First-principles data

Crystal  Symmetry  Case  Functional  Remark  Result
SrMg2InZn  I4mm  cell parameters taken from SrMg2InSn  DFT-r2SCAN  -  c-axis resistivity–mean free path product 11.68 10⁻¹⁶ Ω m²
Cu2ZnHfS4  I-42m  ε_biax = +1.6% in the (001) plane, all other strains zero  DFT-PBEsol  doubtful  ε∞ (isotropic average) 8.470; orientationally averaged refractive index in the long-wavelength limit 2.910
AuGeBi  P3m1  -  DFT (LDA)  -  DOS within ~0.2 eV of EF 0.455 states/eV per atom; Fermi velocity averaged over the Fermi surface 10.24 10⁵ m/s
MgZnSSe  R3m  under biaxial strain of -0.8% in the (10-10) plane  DFT (LDA)  -  V/N 22.2 Å³/atom
Pd2CoNi  C2/m  -  DFT (LDA)  -  DOS within ~0.2 eV of EF 1.280 states/eV per atom; Fermi velocity averaged over the Fermi surface 2.558 10⁵ m/s; spin polarization around the Fermi energy -72.44 %; maximum local spin moment 1.915 μ_B
Al2NP  P3m1  pressurized to 2.5 GPa  r2SCANh  -  V/N 14.6 Å³/atom
CuLuSe2  P3m1  cell parameters taken from CuGaSe2  DFT-HSE06  -  min. optical phonon freq. at Γ (imag. as negative) 46.36 1/cm
Ta2W4Mo  R-3m  -  BEEF-vdW  -  ΔHf -0.12 eV/atom
WMoN  Imma  -  SevenNet-l3i5 (machine-learned potential)  -  V/N 12.2 Å³/atom
Ba2GeTe4  P2_1/m  -  DFT-r2SCAN  -  ΔHf -1.24 eV/atom
MgAl2GeO6  R3  -  DFT-PBEsol  without LO-TO splitting  highest-frequency Γ mode without LO–TO splitting 715 1/cm
Cu2ZrBi2  P-3m1  -  DFT-PBEsol  -  ΔHf -0.09 eV/atom
AgCd2BO4  I-42m  cell parameters taken from AgZn2BO4  LAK  -  calculated electronic band gap 0.92 eV
Sc2CuAgSe4  Cm  pressurized to 6 GPa  MS-B86bl  -  V/N 20.4 Å³/atom
Na2PH  I4mm  -  DFT-PBEsol  -  elastic stiffness c13 9.29 GPa; elastic stiffness c33 43.33 GPa; elastic stiffness c44 7.86 GPa; longitudinal sound speed in the polycrystalline material 4.903 km s⁻¹; aggregate shear-wave velocity VS 2.769 km s⁻¹; ΘD (elastic) 337.9 K
MnCuGa  P63/mmc  +0.8% biaxial strain in the (11-20) plane  DFT-PBEsol  -  DOS within ~0.2 eV of EF 0.586 states/eV per atom; spin polarization around the Fermi energy -33.08 %; maximum local spin moment 2.943 μ_B; E_strained − E_unstrained 1.353 meV/atom; mean in-plane normal stress in the tension-positive convention 2.053 GPa
Ti2BP  P6_3/mmc  -  OFR2  -  ΔHf -0.91 eV/atom
Ag3Zn  Pm-3m  -  DFT-r2SCAN  -  ρ_calc 9.789 g/cm³; average distance from each atom to its closest neighbor 2.857 Å; unit-cell parameter a 4.041 Å; Zn-site bond length averaged over the 12 nearest neighbours 2.857 Å
HfTi3Mo2Pt2  I4mm  under biaxial strain of -1.2% in the (110) plane  DFT-r2SCAN  -  min. optical phonon freq. at Γ (imag. as negative) 66.07 1/cm
Mo2CoP  Amm2  -  DFT-r2SCAN  doubtful  λ 0.212; conduction-electron mean free path at 300 K 9.089 nm
In3AlNP3  Cm  strained +1.8% in shear between [001] and [010]  MACE-MPA-0 (machine-learned potential)  without LO-TO splitting  highest-frequency Γ mode without LO–TO splitting 488 1/cm
LaNbS4  P2/c  -  r2SCAN+D3(BJ)  doubtful: it includes the strain energy of another functional's geometry  ΔHf -1.72 eV/atom
Cs3HF2  P-3m1  -  MS0  -  calculated electronic band gap 3.90 eV
Sc6Co2Ni3Pt  I4mm  -  DFT-r2SCAN  -  DOS within ~0.4 eV of EF 0.514 states/eV per atom; spin polarization around the Fermi energy 14.52 %; maximum local spin moment 1.343 μ_B